First-principles data

RPA@PBEsol predicts that Ni₃Fe₂Hf (space group Imm2, orthorhombic) (remark: doubtful: it includes the strain energy of another functional's geometry) has a HfFe₅–HfNi₅ mixing energy (F4̄3m endmembers as reference) of 32.07 meV atom⁻¹. r2SCAN predicts that the (001) surface of Na2TiO3 (space group C2/c) (10.0 Å film) has an electron affinity (EA) of 1.47 eV. r2SCAN predicts that ordered In₀.₇₅Ga₀.₂₅Sb₀.₂₅As₀.₇₅ (space group Pm, monoclinic) (remark: doubtful: the cell and its end members may not have kept one structure) has an In₃GaAs₄–In₃GaSb₄ mixing energy (Amm2 endmembers as reference) of 22.92 meV atom⁻¹. MS-PBEl gives a Ni-on-Ta substitution (site 1 of 2) in triclinic TaBiO₄ (1 of 4 replaced) a M_tot per cell of 1 μ_B and a largest on-site spin moment of 0.270 μ_B. PBEsol gives CoRu₅Mo (space group P3m1, trigonal) a formation energy from the elements of 0.07 eV/atom. PBEsol predicts that a Si-on-Al substitution in Al₆ZnPdSr₂ (space group R3̄, rhombohedral) (1 of 24 replaced) has a substitution energy of 0.27 eV. HSE06 gives ScInSnF6 (space group P3) a computed smallest valence-to-conduction band gap at the same k-point of 4.422 eV. r2SCAN predicts that a neutral As vacancy (site 3 of 3) in Ga3Al4As7 (space group R3) (28-atom cell) has a computed largest spacing between adjacent energy levels near the Fermi level of 1.394 eV and a computed energy gap between occupied and unoccupied states of 0.000 eV. LDA gives a Hg-on-Al substitution (site 2 of 3) in Al₃In₄P₃As₄ (space group Cm, monoclinic) (1 of 9 replaced) (remark: doubtful) a M_tot per cell of 0.000 μ_B and a largest on-site spin moment of 0.000 μ_B. optB86b-vdW predicts that Ga₂AlAg₃S₆ (space group P31m, trigonal) has a computed E_gap of 1.02 eV. PBEsol gives CuSiAsS(112̄0) surface (space group R3m, rhombohedral) (slab thickness = 3.8 Å) an ionisation energy of 5.34 eV. PBEsol gives a neutral Rb vacancy in PbCdRb₂ (space group Cmcm, orthorhombic) (32-atom supercell) (remark: doubtful: the moment doesn't fit the electron count, so bands are partly filled on this k-mesh) a M_tot per cell of 0.750 μ_B and a largest on-site spin moment of 0.071 μ_B. SevenNet-0 (machine-learned potential) predicts that Al₂PtBa(112̄0) surface (space group R3m, rhombohedral) (slab thickness = 8.7 Å) has a γ_surf of 0.68 J m-2. r²SCAN+D3(BJ) gives an atomically thin sheet of ordered MoSe₁.₅Te₀.₅ (space group Pm, monoclinic) (3-layer) an electronic density of states near the Fermi level (within about 0.2 eV) of 0.159 states/eV per atom. r²SCAN+D3(BJ) predicts that VZrHfTe₆ (space group Cm, monoclinic) (remark: doubtful: it includes the strain energy of another functional's geometry) has a Zr₂VTe₆–Hf₂VTe₆ mixing energy (C2/m endmembers as reference) of -30.39 meV atom⁻¹. r²SCAN+rVV10 predicts that a Cd-on-Al substitution (next to 6 Al, 3 Co, 2 Rh and 3 Ru) in Al₃CoRhRu (space group P3m1, trigonal) (1 of 18 replaced) (remark: doubtful: it includes the strain energy of another functional's geometry) has a substitution energy of 2.89 eV. HSE06+D3 gives an atomically thin sheet of Bi₂SrO₄ (space group R3̄m, rhombohedral) (2-layer) a ⟨d_NN⟩ of 2.160 Å, a thickness excluding van der Waals radii of 16.41 Å and an average interlayer spacing of 10.13 Å. r2SCAN predicts that BaPt2Al2 (space group Cmme) has an electronic density of states near the Fermi level (within about 0.4 eV) of 0.530 states/eV per atom. PBEsol predicts that KH₂N (space group P2₁2₁2, orthorhombic) has an a-axis lattice constant of 4.596 Å, a unit cell dimension b of 5.264 Å, a c-axis lattice parameter of 4.170 Å, a mass per unit volume of 1.815 g/cm3, a ⟨d_NN⟩ of 1.442 Å and a closest atom–atom distance of 1.036 Å. As measured, KH2N (P21/m) has a density of 1.59 g/cm³. r2SCAN predicts that a (110)-oriented slab of Ru₂MnTa₃ (~9 Å thick) (remark: doubtful) has an electronic density of states near the Fermi level (within about 0.2 eV) of 0.736 states/eV per atom. MACE-MPA-0 (machine-learned potential) predicts that Co₃Fe₅V₈Ta₈ (space group P422, tetragonal) has an atomic volume of 14.1 Å^3/atom. HSE06 gives ordered Cd₀.₈Zn₀.₂Se₀.₈S₀.₂ (space group P1, triclinic) a computed E_gap of 1.72 eV. PET-OMAD-S (machine-learned potential) gives a Si-on-Sb substitution in BiSbTe (space group Pnma, orthorhombic) (1 of 8 replaced) a substitution energy of 0.86 eV. HSE06 predicts that SnSTe(110) surface (space group Imma, orthorhombic) (slab thickness = 8.3 Å) has an electron affinity (EA) of 5.11 eV.